DFT results

We ran r2SCAN meta-GGA on monoclinic V8Ni2O15 (space group C2/c) and found that its mean interband contribution to Im ε between 800 and 2500 nm is 12.8, its spectrally averaged (700–1350 nm) volume-normalised absorption of a small nanosphere in water is 14.4 μm² per μm³ and its spectrally averaged (400–700 nm) volume-normalised absorption of a small nanosphere in water is 10.5 μm² per μm³.
We ran the Bethe-Salpeter equation (on r²SCAN's bands) on triclinic (C2H6)(CH4)(HCl)2(PClF2) (space group P1) (gap: G0W0) and found that its BSE binding energy of the lowest singlet exciton is 2.855 eV, its energy separation from S_1 to the first bright excitonic state is 0.000 meV, its energy spacing from the lowest singlet exciton (S_1) to the first nondark one is 0.000 meV, its total oscillator strength of the first bright excitonic transition is 0.54 per nm³, its lowest bright exciton oscillator strength for optimally polarised light is 1.6 per nm³ and its energy of the lowest singlet exciton relative to the lowest triplet is 2011.1 meV.
We ran r²SCAN+rVV10 on CdBi3 (space group Im-3m) and found that its modulus of rigidity is 16 GPa and its tensile modulus is 45 GPa.
When trigonal ScCu2LuS4 (space group P3m1) is calculated with HSE06 hybrid DFT, the computed E_g (direct) is 2.63 eV.
We ran evGW0 on orthorhombic AlZn2O2N (space group Cmc2_1) and found that its computed E_gap is 4.18 eV.
When monoclinic WAlO4 (space group C2/m) (temperature: 300, grain: 50) is calculated with Boltzmann equation in PET-MAD, on a structure that the potential relaxed and DFT didn't, the MLIP-BTE ⟨κ_lat⟩ at 300 K is 30.38 W/(m·K), the phonon thermal conductivity in the direction of highest conductivity at 300 K from Boltzmann transport calculations with an ML potential is 42.45 W/(m·K), the lattice thermal conductivity along the least conductive direction at 300 K (BTE, machine-learned potential) is 18.63 W/(m·K), the max-to-min anisotropy ratio of the phonon thermal conductivity at 300 K from BTE calculations with a machine-learned force field is 2.28, the κ_L,avg (300 K, isotopically pure, BTE, MLIP) is 30.68 W/(m·K) and the mean ratio of phonon linewidth to phonon frequency at 300 K from the Boltzmann equation with MLIP force constants is 0.89 %.
When monoclinic W2TiO8 (space group Cm) is calculated with r²SCAN+U, of the electrons alone, at long wavelengths, the birefringence magnitude is 0.103 and the refractive index (RI) is 2.216.
We ran r2SCAN meta-GGA on rhombohedral AlCoO2 (space group R-3m) (remark: the magnetic order is undecided) and found that its magnetic moment per atom is 0.50 μ_B/atom.
We ran Boltzmann equation in the hybrid HSE06, with Zn's mass set to 184 on tetragonal MnZnSe2 (space group I-42d) (temperature: 300, mass of: Zn, mass: 184.0) and found that its average fractional linewidth Γ/ω at T = 300 K from the HSE06 phonon BTE with a fictitious mass for one atomic species is 1.69 %, its relative coherence contribution to the lattice thermal conductivity at 300 K (BTE, HSE06, mass of one element modified) is 1.25 %, its four-phonon scattering fraction for heat-carrying phonons at 300 K (BTE, HSE06, one element's mass changed) is 15.9 % and its phonon mean free path at 50% cumulative lattice thermal conductivity at 300 K (BTE, HSE06, one element's mass changed) is 415.4 nm.
When the (110) surface plane of orthorhombic NiNaF5 (space group P2_12_12_1) (ISPIN = 1) is calculated with r2SCAN meta-GGA, the surface energy σ is 0.22 J m-2.
We ran r2SCAN meta-GGA on rhombohedral VTa3Sr4O12 (space group R-3) and found that its maximum local moment m_max is 1.92 μB, its magnetization is 0.09 T, its absolute spin polarisation at the Fermi level is 92 % and its magnetic energy difference ΔE = E_other − E_FM (lowest-energy other order) is 41 meV per magnetic atom.
We ran r2SCAN meta-GGA on tetragonal PdCa2Na7 (space group P4/nmm) and found that its magnetic moment per atom is 0.00 μ_B/atom.
When BaZnP2Se6 (space group P312) is calculated with HSE06 hybrid DFT, the computed E_g (direct) is 2.71 eV, the D_calc is 4.21 g/cc and the E_hull (compound itself excluded from the hull) is 79 meV atom⁻¹.
When tetragonal BiTlS4 (space group P4/nbm) (temperature: 900, bands: hse06, carriers: electrons, doping: 19) is calculated with AMSET without the carriers' screening of phonons (r²SCAN's bands fitted to HSE06's, with spin-orbit coupling), the n-type carrier mobility at 900 K computed with AMSET is 14 cm²/(V s), the second-best-axis μ_n at 900 K computed with AMSET is 17 cm²/(V s), the Fröhlich scattering fraction for electrons in the impurity-free crystal at 900 K is 97 %, the inverse electron lifetime due to polar phonons in the impurity-free crystal at 900 K is 275.0 per ps, the AMSET carrier mobility at an n-type doping level of 10¹⁹ cm⁻³ and T = 900 K is 14 cm²/(V s) and the σ (AMSET, n_e = 10¹⁹ cm⁻³, T = 900 K) is 29 S/cm.
When monoclinic SnBaP2S6 (space group P2_1) is calculated with r2SCAN meta-GGA, the D_calc is 3.33 g/cc, the E_hull (compound itself excluded from the hull) is 8 meV atom⁻¹ and the energy of cohesion is 3.87 eV/atom.
We ran Boltzmann equation in r²SCAN on HgZnTe2 (space group Pna21) and found that its ratio of coherence conductivity κ_c to total lattice thermal conductivity κ_L at 300 K (BTE with the r2SCAN functional) is 9.45 %, its lattice thermal conductivity anisotropy ratio κ_max/κ_min at 300 K (BTE, r2SCAN) is 1.23, its smallest principal value of the lattice thermal conductivity tensor at 300 K from the Boltzmann transport equation with r²SCAN is 0.84 W/(m·K), its average relative linewidth ⟨Γ/ω⟩ at 300 K from the r2SCAN phonon Boltzmann equation is 4.11 % and its directionally averaged lattice thermal conductivity κ_L at 300 K from the r2SCAN phonon BTE is 0.92 W/(m·K).